GGA-PBEsol gives Sc3SbO3 [C2/m] a lowest zone-center optical phonon frequency (negative if imaginary) of 77.02 1/cm.

PET-OMat-S (machine-learned potential) predicts that strontium iron niobium oxide (Sr3FeNb2O9) [P-3m1] has a lowest zone-center optical phonon frequency (negative if imaginary) of -43.99 1/cm.

PET-MAD-S 1.6 (machine-learned potential) predicts that magnesium hafnium boride (MgHf2B6) [P6/mmm] has a lowest zone-center optical phonon frequency (negative if imaginary) of 146.3 1/cm.

SevenNet-l3i5 (machine-learned potential) gives cadmium indium manganese sulfide (Cd2In3MnS8) [R-3m] a lowest zone-center optical phonon frequency (negative if imaginary) of 42.88 1/cm.

PET-OMat-S (machine-learned potential) predicts that CaAl2Se2S2 [P-4] has a lowest zone-center optical phonon frequency (negative if imaginary) of -31.38 1/cm.

GGA-PBEsol predicts that Ni2SiGe [Fm-3m] has a lowest zone-center optical phonon frequency (negative if imaginary) of 125.5 1/cm.

PET-OMat-S (machine-learned potential) predicts that Ba6MgHg [I4/mmm] has a lowest zone-center optical phonon frequency (negative if imaginary) of 30.26 1/cm.

HSE gives the Ca-In-Sn compound CaInSn [P63/mmc] a lowest zone-center optical phonon frequency (negative if imaginary) of -68.80 1/cm.

PET-OMat-S (machine-learned potential) gives the Ag-Cu-Ni-Sn compound Ag3Cu2NiSn2 [R3m] a lowest zone-center optical phonon frequency (negative if imaginary) of 25.05 1/cm.

PET-OMat-S (machine-learned potential) predicts that the Cr-Hf compound Cr3Hf4 [I4/mmm] has a lowest zone-center optical phonon frequency (negative if imaginary) of 36.24 1/cm.

PET-OMat-S (machine-learned potential) predicts that the Ce-Y-In compound CeY2In3 [P4/mmm] has a lowest zone-center optical phonon frequency (negative if imaginary) of 57.77 1/cm.

GGA-PBEsol gives a nanosheet of Ge2SeTe (+1.5% in-plane biaxial strain) a lowest zone-center optical phonon frequency (negative if imaginary) of 60.84 1/cm.

SevenNet-0 (machine-learned potential) gives the Co-Pt-Fe compound Co4PtFe [Pmm2] a lowest zone-center optical phonon frequency (negative if imaginary) of 75.83 1/cm.

r²SCAN predicts that CuAg2VS3Se [Cm] has a lowest zone-center optical phonon frequency (negative if imaginary) of 47.05 1/cm.

PET-OMat-S (machine-learned potential) predicts that WPO4F [C2/c] has a lowest zone-center optical phonon frequency (negative if imaginary) of 51.32 1/cm.

EAM (force field) gives Fe4Pt3Ni [Pmmm] a lowest zone-center optical phonon frequency (negative if imaginary) of 87.79 1/cm.

LDA gives cobalt indium tin antimonide (Co4InSn2Sb) [I4/mmm] a lowest zone-center optical phonon frequency (negative if imaginary) of -122.6 1/cm.

MACE-MPA-0 (machine-learned potential) predicts that Ti2MnPt2CuSn2 [P-4m2] has a lowest zone-center optical phonon frequency (negative if imaginary) of 66.45 1/cm.

PET-MAD-S 1.6 (machine-learned potential) predicts that the Ir-Mg-Zn-Hf compound Ir4MgZnHf2 [I4/mmm] has a lowest zone-center optical phonon frequency (negative if imaginary) of 71.17 1/cm.

GGA-PBEsol gives NaNCO [R3m] (-1.2% biaxial strain in the (0001) plane) a lowest zone-center optical phonon frequency (negative if imaginary) of 122.0 1/cm, a mean high-frequency relative permittivity of 2.218, a static refractive index n(0) averaged over directions of 1.489 and a birefringence (n_e − n_o) of 0.263. Experimentally, unstrained NaNCO (F5_1 type, R3m) has a refractive index of 1.627 (at 589 nm, along c).

PET-OMat-S (machine-learned potential) predicts that NbV4Ir [F-43m] has a lowest zone-center optical phonon frequency (negative if imaginary) of 100.7 1/cm.

SevenNet-l3i5 (machine-learned potential) predicts that IrCuO4 [Cmmm] has a lowest zone-center optical phonon frequency (negative if imaginary) of 67.60 1/cm.

AM05 gives AlB2-type HfB2 (+3% [0001] uniaxial strain) a lowest zone-center optical phonon frequency (negative if imaginary) of 436.5 1/cm.

GGA-PBEsol gives the Ni-Bi-In compound Ni5BiIn9 [P31m] a lowest zone-center optical phonon frequency (negative if imaginary) of 33.74 1/cm.

HSE06+D3(BJ) gives C8H6Se2 [P21/c] a lowest zone-center optical phonon frequency (negative if imaginary) of 31.28 1/cm.

PET-OMat-S (machine-learned potential) gives Li3AgSc8Ni4 [I4/mmm] a lowest zone-center optical phonon frequency (negative if imaginary) of 58.90 1/cm.

r²SCAN gives FePdAl2 [P4/mmm] (on the lattice of FeNiAl2) a lowest zone-center optical phonon frequency (negative if imaginary) of 182.3 1/cm.

HSE predicts that nickel tungsten antimonide (NiWSb2) [P63/mmc] has a lowest zone-center optical phonon frequency (negative if imaginary) of 73.43 1/cm.

PET-OMat-S (machine-learned potential) gives Zn8Sn [I4/mmm] a lowest zone-center optical phonon frequency (negative if imaginary) of 32.40 1/cm.

HSE predicts that lutetium tin selenide (Lu2SnSe) [R-3m] has a lowest zone-center optical phonon frequency (negative if imaginary) of 83.58 1/cm.

HSE predicts that V3IrN [Pm-3m] has a lowest zone-center optical phonon frequency (negative if imaginary) of 126.4 1/cm.

SevenNet-0 (machine-learned potential) predicts that the La-Pt-Pb compound LaPtPb2 [P4/nmm] (remark: doubtful: it relaxed to a cell whose proportions differ from the given one's by over 8%) has a lowest zone-center optical phonon frequency (negative if imaginary) of 19.66 1/cm.